Q: What does r²SCAN+rVV10 give for the reaction Mo(cht)(CO)3 → C10H7MoO3* + H* (by C-H scission; Mo(cht)(CO)3 = tricarbonyl(cycloheptatriene)molybdenum) on clean Cu(111) (A = 0.88 nm² per cell) (remark: crowded by its periodic images)?
A: The Bader charge of the reacting Cu atom at the transition state is 0.17 e, the Bader charge of the reacting C atom at the transition state is -0.06 e and the Bader charge of the reacting H atom at the transition state is -0.14 e.